{"formula": "HF2⁻-induced splitting of Si(OSiH3)F2-OSiH3 (SiO2 model cluster) at its Si–O bond under aqueous conditions", "case": "plus 2 explicit H2O, etchant conc. 1 M, proceeding associatively", "xc": "PBE0-D3(BJ)/SMD//B3LYP-D4", "remark": "this method missed its lab check", "Gibbs free energy of the fourth transition state (Si-O bond cleavage) relative to the separated reactants at 25 °C [kJ mol⁻¹]": 17.2, "Gibbs free energy of the product complex relative to the separated reactants at 25 °C [kJ mol⁻¹]": -1.9}
{"formula": "amorphous In-Zn-O with In:Zn = 1:1", "case": "O atom (neighbours Zn at 2.10 Å (which has 4 O), In at 2.19 Å (5 O), Zn at 2.21 Å (5 O), In at 2.30 Å (6 O); 2.35 Å from the defect) at an O vacancy (charge +2; the missing O was bonded to 2 In and 2 Zn; nearest metals Zn at 2.1 Å, In at 2.3 Å, Zn at 2.5 Å, In at 3.0 Å and In at 3.6 Å), broadening of 1 eV, energy axis shifted so the ZnO peak matches experiment", "xc": "r2SCAN with a full core hole", "remark": "not checked against measurements; a learned potential made the glass; includes a lasting rearrangement of the glass", "O K-edge absorption cross section at the 1st of 2 peaks [Mb]": 1.24, "maximum cross-section σ_max of O K-edge absorption peak 2 of 2 [Mb]": 0.65}
{"formula": "CH3(ads) on CoSi(100) (Co/Si-terminated, precovered with Cp at 1.9 × 10¹⁴ cm⁻²)", "case": "supercell area of 1.56 nm²", "xc": "optB88-vdW//rev-vdW-DF2", "remark": "the same calculation in rev-vdW-DF2 missed its lab check on clean surfaces; the clean surface's cell may differ in width", "change in adsorption energy relative to the clean surface (positive = weaker binding) [eV]": 0.05}
{"formula": "a-In-Ga-Zn-O (In:Ga:Zn = 1:2:1) containing an O_i defect", "case": "at a site where it rests at charge 0 as a peroxide ion, with O bonded to Ga at 1.91 Å, Zn at 1.94 Å, and O bonded to Ga at 1.87 Å", "xc": "DD-PBE0", "remark": "a learned potential made the glass; not checked against measurements, and a related check on crystals missed; a single hole may be bound too weakly; one site in one model; includes a lasting rearrangement of the glass", "double acceptor level (-/2-) below E_c [eV]": 2.01, "double acceptor level (-/2-) above E_v [eV]": 1.83}
{"formula": "elementary step CH3CH(CH3)OH* → CH3CH(CH2)OH* + H* on CO-covered Ru(0001) with 9.8 preadsorbed CO per nm²", "case": "supercell area of 1.02 nm²", "xc": "harmonic transition-state theory on optB88-vdW//rev-vdW-DF2", "remark": "the same calculation in rev-vdW-DF2 missed its lab check on clean surfaces' barriers; any barrier to entering the layer is left out; may be too fast, as any rise to the separated fragments isn't counted", "log10 of the reactive sticking probability at 300 °C, assuming no blocking by the layer": -4.7}
{"formula": "regular Hf-O bond near the interface of HfO2/nitrided SiO2 on Si(001)", "case": "1.1 Å into the amorphous SiO2 from interface 2, the first interface of SiO2 with HfO2, total charge 0, reaction: Hf-O + HF → Hf-F + H-O", "xc": "HISS", "remark": "one path at one site in one model; a doubtful saddle; may include a change elsewhere in the stack; no saddle lies above both ends; not checked against measurements", "forward energy barrier [eV]": 1.74, "energy of the transition state relative to the final state [eV]": 0.00}
{"formula": "gallium arsenide", "sg": "F-43m", "case": "H_i at the As core of the Lomer edge dislocation, Burgers vector 1/2⟨110⟩, line along ⟨110⟩, glide plane (001), core structure: 5/7 ring, one defect per 16.0 Å of line", "xc": "DFT (r2SCAN)", "remark": "not checked against measurements; the crystal between the cell's cores is strongly sheared", "charge transition level ε(+1/-1) in the bulk, relative to the VBM [eV]": 0.70}
{"formula": "La2O3(0001) (hexagonal, hydroxylated, 10.0 OH/nm²)", "case": "surface O atom (bonded to H and 2 La, and to Zr of the adsorbate; 0.1 Å above the adsorbate-free surface's top heavy atom) beside the adsorbed product of the step O-H* + Zr(NMe2)4 → O-Zr(NMe2)3* + HNMe2, coverage = 0.83/nm2", "xc": "PBEsol ΔSCF on r2SCAN+rVV10 geometries", "remark": "its lab check passed, but had no case like this; one of several forms of this termination; the surface is metastable, as it has a lower form; the substrate's O line converged slowly; the product may have lower forms; a little less sure, as it converged slowly", "binding energy offset of the oxygen 1s photoemission peak from the substrate's own peak [eV]": 2.40}
{"formula": "reaction Al(CH3)2(Cp)* → Al(CH3)(Cp)* + CH3* on Al/Cu-terminated θ-CuAl2(101)", "xc": "rev-vdW-DF2", "remark": "this method missed its lab check", "E_TS − E_IS, with the adsorbed reactant as initial state [eV]": 0.19, "transition-state energy relative to the gas-phase reactant [eV]": -1.04}
{"formula": "RhCl3·(CH3)3CNH2 adduct preceding gas-phase protolysis to Rh((CH3)3CNH)Cl2 and HCl", "case": "total electron spin 0", "xc": "ωB97X-D3(BJ)", "remark": "a ground state's spin is unsure", "relative entropy at 298 K and 1 bar (vs. separated reactants) [J/(mol K)]": -182.0}
{"formula": "gas-phase protolysis Mo((CH3)3CN)2Cl2 + HCOOH → Mo((CH3)3CN)2(HCOO)Cl + HCl", "xc": "transition-state theory with Eckart tunneling on r2SCAN-D4//ωB97X-D3(BJ)", "remark": "the same calculation in ωB97M-V missed its lab check on rates; a lower saddle may exist", "base-10 logarithm of the limiting high-pressure rate constant k_∞ in cm³ molecule⁻¹ s⁻¹ at 100 °C": -17.7, "base-10 logarithm of the limiting high-pressure rate constant k_∞ in cm³ molecule⁻¹ s⁻¹ at 200 °C": -17.2, "base-10 logarithm of the limiting high-pressure rate constant k_∞ in cm³ molecule⁻¹ s⁻¹ at 300 °C": -16.8, "base-10 logarithm of the limiting high-pressure rate constant k_∞ in cm³ molecule⁻¹ s⁻¹ at 400 °C": -16.5}
{"formula": "HfZrO4", "sg": "Pc", "case": "F on O's site next to La on Hf's site, polar orthorhombic phase, Hf and Zr in alternate (001) planes, charge -2, on the O site with 2 Zr at 2.04 to 2.16 Å and 1 Hf at 2.13 Å, atom: O with 2 Zr at 2.06 to 2.29 Å, 1 Hf at 2.18 Å and 1 La at 2.30 Å, 2.3 Å from the defect", "xc": "HSE06 ΔSCF on r2SCAN geometries", "remark": "such values missed their lab check", "O 1s binding energy shift with respect to the corresponding site in the pristine bulk [eV]": -0.66, "O 1s core-level shift with respect to the site-averaged pristine bulk value [eV]": -0.43}